DFT results

Calculations on interstitial Cr in AlSb (F-43m) with r2SCAN+rVV10 (remark: the guest may have taken a host atom's site) yield a distance from the Cr atom to its nearest neighbour, Al (charge -1) of 2.53 Å.